Calculated properties

Zr2Ni2Ge3Si (#6), [100], [010] shear strain component = +1.8% / PW91 / DOS within ~0.2 eV of E_F 0.310 states/eV per atom
Hf3ZrTiN5 (#44) / GGA-PBE / DOS within ~0.2 eV of E_F 0.348 states/eV per atom
Pt2Si (P-62m), +2.4% biaxial strain in the (0001) plane / r²SCAN / DOS within ~0.2 eV of E_F 0.180 states/eV per atom
Ag3Cd (#194) / GGA-PBE (remark: doubtful) / DOS within ~0.2 eV of E_F 0.219 states/eV per atom
Ti2Nb3N5 (R-3m) / GGA-PBEsol / DOS within ~0.2 eV of E_F 0.447 states/eV per atom
NiAs-type molybdenum mononitride (#194) / GGA-PBEsol / DOS within ~0.2 eV of E_F 0.465 states/eV per atom / avg. Fermi velocity v_F 6.985 10⁵ m/s
WCoAl2 (#123) / vdW-DF-C09 / DOS within ~0.2 eV of E_F 0.533 states/eV per atom / avg. Fermi velocity v_F 4.112 10⁵ m/s
ordered Hf0.5Ti0.5B2 (#191), [0001] axis strained uniaxially by +1.2% / r²SCAN / DOS within ~0.2 eV of E_F 0.117 states/eV per atom / energy relative to the unstrained structure 1.637 meV atom⁻¹ / uniaxial normal stress (compression negative) 4.939 GPa
Ge2Ga2S5 (P-3m1) / r²SCAN / DOS within ~0.2 eV of E_F 0.083 states/eV per atom
TaTiSi2 (#166), biaxially strained by -3% in the (0001) plane / RPBE / DOS within ~0.2 eV of E_F 0.548 states/eV per atom / avg. Fermi velocity v_F 4.335 10⁵ m/s
Mg6As3Bi (#166) / WC / DOS within ~0.2 eV of E_F 0.130 states/eV per atom
PbSi3CGe3 (#8) / GGA-PBE (remark: doubtful) / DOS within ~0.2 eV of E_F 0.049 states/eV per atom
GaBSb2 (#160) / TPSS / DOS within ~0.2 eV of E_F 0.053 states/eV per atom
RbFePBr (#9), [001] axis strained uniaxially by +1% / r²SCAN (remark: doubtful) / DOS within ~0.2 eV of E_F 0.545 states/eV per atom
VTi2ZrN4 (#10), biaxially strained by +2% in the (010) plane / GGA-PBEsol / DOS within ~0.2 eV of E_F 0.448 states/eV per atom / spin polarization near E_F -0.82 % / maximum site-projected spin moment 0.834 μ_B / energy relative to the unstrained structure 13.09 meV atom⁻¹ / avg. in-plane stress (+ = tension) 10.71 GPa
TiTaRu2 (P4/mmm) / r²SCAN / DOS within ~0.2 eV of E_F 0.727 states/eV per atom / avg. Fermi velocity v_F 3.253 10⁵ m/s
TiAlCo6 (#123) / GGA-PBE / DOS within ~0.2 eV of E_F 1.303 states/eV per atom / spin polarization near E_F -82.52 % / maximum site-projected spin moment 1.403 μ_B
TiTaC2 (#59) / r2SCAN+rVV10 / DOS within ~0.2 eV of E_F 0.282 states/eV per atom
ordered Zr0.25Ti0.75N (#12), [001] axis strained uniaxially by +0.75% / GGA-PBE / DOS within ~0.2 eV of E_F 0.420 states/eV per atom / energy relative to the unstrained structure 0.610 meV atom⁻¹ / uniaxial normal stress (compression negative) 2.659 GPa
In2B2PBi3 (#25) / PBE+D3(BJ) / DOS within ~0.2 eV of E_F 0.386 states/eV per atom
NaMoSO (#160) / GGA-PBE / DOS within ~0.2 eV of E_F 0.416 states/eV per atom / avg. Fermi velocity v_F 4.463 10⁵ m/s
TiNbGa2 (#47), biaxially strained by -2.25% in the (001) plane / SCAN / DOS within ~0.2 eV of E_F 0.406 states/eV per atom / avg. Fermi velocity v_F 5.487 10⁵ m/s / energy relative to the unstrained structure 15.61 meV atom⁻¹ / avg. in-plane stress (+ = tension) -7.190 GPa
gadolinium hexaboride (#221), under 2.5 GPa / LDA (remark: doubtful) / DOS within ~0.2 eV of E_F 0.288 states/eV per atom / spin polarization near E_F -71.09 %
CSi7 (#6) / LDA / DOS within ~0.2 eV of E_F 0.084 states/eV per atom
ZrPtSi2 (Pmn21), -2.4% biaxial strain in the (010) plane / vdW-DF-cx / DOS within ~0.2 eV of E_F 0.245 states/eV per atom
BaPbGe2O6 (#123) / GGA-PBE (remark: doubtful) / DOS within ~0.2 eV of E_F 0.083 states/eV per atom
TiNb2CN2 (#44), [001] axis strained uniaxially by +1.5% / GGA-PBEsol / DOS within ~0.2 eV of E_F 0.347 states/eV per atom / energy relative to the unstrained structure 2.802 meV atom⁻¹ / uniaxial normal stress (compression negative) 5.722 GPa
CdI2-type platinum diselenide / rev-vdW-DF2 / DOS within ~0.2 eV of E_F 0.213 states/eV per atom / avg. Fermi velocity v_F 4.026 10⁵ m/s
Pb2ZrNbO6 (R3m) / GGA-PBEsol / DOS within ~0.2 eV of E_F 0.374 states/eV per atom / energy difference ΔE with respect to the P4/mmm phase -11.73 meV atom⁻¹
MnNbGa2 (#4), lattice fixed to that of MnNbSi2 / r²SCAN / DOS within ~0.2 eV of E_F 0.663 states/eV per atom / spin polarization near E_F 8.07 % / maximum site-projected spin moment 2.648 μ_B
PtNi3GeSi3 (#6), biaxially strained by +1.5% in the (001) plane / WC / DOS within ~0.2 eV of E_F 0.268 states/eV per atom
Co2Cu (#140) / LDA / DOS within ~0.2 eV of E_F 1.198 states/eV per atom / spin polarization near E_F -71.85 % / maximum site-projected spin moment 1.577 μ_B